Simulation summary

Crystal & Symmetry & System & Method & d$_{min}$(Ge–Ge) at peak stress (neighbor pairs of the unstrained lattice) [Å] & d$_{max}$(Ge–Ge) at peak stress over the neighbour pairs of the undeformed lattice [Å] & Minimum Ge–Zn distance at maximum stress among atoms that are neighbors in the unstrained crystal [Å] & Maximum Ge–Zn bond length at peak stress (bonds as defined in the unstrained crystal) [Å] \\
\hline
Ge & Fd$\bar{3}$m & ordered alloy with Zn substituting for 1 of 16 Ge atoms, neutral Ge15Zn cell of symmetry F-43m, in tension along [111], other stresses relaxed & DFT (r2SCAN) & 2.48 & 2.94 & 2.62 & 2.62 \\